Within r²SCAN+rVV10, an unsupported 6-cation-layer ZrO$_2$ (101) slab cleaved from the tetragonal P42/nmc phase (indexed on a 3.6 × 3.6 × 5.2 Å cell, clean surfaces, 1 Ce substituting for Zr per 45 Å² cell, dopants in the subsurface cation layer) (remark: this method missed its lab check) is found to have an E$_{seg}$(Ce) vs. slab center, negative means segregation is favored of -0.024 eV per Ce.